{"formula": "zinc-blende GaSb", "sg": "F-43m", "case": "Re on Ga's site", "xc": "DD-RSH-CAM", "maximum stable charge state, q_max [e]": 0.00, "lowest thermodynamically stable charge state [e]": -1}
{"formula": "cubic ordered Ga0.875Al0.125As", "sg": "F-43m, no. 216", "case": "point defect Ca_Al, alloy with an ordered atomic arrangement", "xc": "r²SCAN with HSE06 band edges", "remark": "this method missed its lab check", "maximum stable charge state, q_max [e]": 0.00, "lowest thermodynamically stable charge state [e]": -1}
{"formula": "InAl3As4", "sg": "P-43m", "case": "Co on In's site, an ordered alloy", "xc": "DD-RSH-CAM", "remark": "this method missed its lab check", "maximum stable charge state, q_max [e]": 0.00, "lowest thermodynamically stable charge state [e]": -1}
{"formula": "cubic ordered Mg0.75Cd0.25Te", "sg": "P-43m, no. 215", "case": "point defect Ge_Cd, alloy with an ordered atomic arrangement", "xc": "DD-RSH-CAM", "maximum stable charge state, q_max [e]": 2, "lowest thermodynamically stable charge state [e]": -1}
{"formula": "2H-molybdenum ditelluride", "sg": "P63/mmc, no. 194", "case": "point defect I_Te", "xc": "HSE06", "remark": "this method missed its lab check", "maximum stable charge state, q_max [e]": 1, "lowest thermodynamically stable charge state [e]": -1}
{"formula": "galena (PbS)", "sg": "Fm-3m", "case": "interstitial N", "xc": "HSE06", "remark": "a lower state may be missing; a charge may not be stable; this method missed its lab check", "maximum stable charge state, q_max [e]": 1}
{"formula": "wurtzite cadmium selenide", "case": "point defect Re_Cd", "xc": "DD-RSH-CAM", "maximum stable charge state, q_max [e]": 3, "lowest thermodynamically stable charge state [e]": 0.00}
{"formula": "alpha-bismuth selenide", "case": "point defect H_Se, Wyckoff 6c, CN = 3 (Bi), d_avg = 2.85 Å", "xc": "r²SCAN+rVV10 with HSE06 band edges", "remark": "this method missed its lab check", "maximum stable charge state, q_max [e]": 1, "lowest thermodynamically stable charge state [e]": 0.00}
{"formula": "trigonal yttrium oxyfluoride", "case": "point defect Er_Y", "xc": "r²SCAN with HSE06 band edges", "remark": "the carriers may be the host's own; a further charge may be stable", "maximum stable charge state, q_max [e]": 0.00}
{"formula": "ZnTe", "sg": "F-43m", "case": "Pb on Zn's site", "xc": "HSE06", "remark": "a charge may not be stable; a further charge may be stable", "maximum stable charge state, q_max [e]": 2}
{"formula": "monoclinic arsenic triselenide", "case": "point defect Li_As, 4e Wyckoff site, 3 Se neighbours, mean distance 2.42 Å", "xc": "DD-RSH-CAM", "maximum stable charge state, q_max [e]": 2, "lowest thermodynamically stable charge state [e]": -2}
{"formula": "Al7BN8", "sg": "Cm", "case": "Nb on B's site, an ordered alloy", "xc": "HSE06", "maximum stable charge state, q_max [e]": 2}
{"formula": "B-niobium pentoxide", "case": "point defect Ce_Nb", "xc": "HSE06", "remark": "a further charge may be stable; not checked against measurements", "maximum stable charge state, q_max [e]": 3, "lowest thermodynamically stable charge state [e]": -2}
{"formula": "wurtzite beryllium oxide", "case": "point defect Sc_Be", "xc": "r²SCAN with HSE06 band edges", "remark": "this method missed its lab check", "maximum stable charge state, q_max [e]": 1, "lowest thermodynamically stable charge state [e]": -3}
{"formula": "cubic ordered Ga0.25Al0.75P", "sg": "P-43m, no. 215", "case": "point defect W_i, alloy with an ordered atomic arrangement", "xc": "DD-RSH-CAM", "remark": "a lower state may be missing; a further charge may be stable; a charge may not be stable; this method missed its lab check", "maximum stable charge state, q_max [e]": 3}
{"formula": "ordered Hf0.5Zr0.5O2", "sg": "P-1, no. 2", "case": "point defect Ce_Zr, alloy with an ordered atomic arrangement", "xc": "HSE06", "remark": "a further charge may be stable; not checked against measurements", "maximum stable charge state, q_max [e]": 0.00, "lowest thermodynamically stable charge state [e]": -1}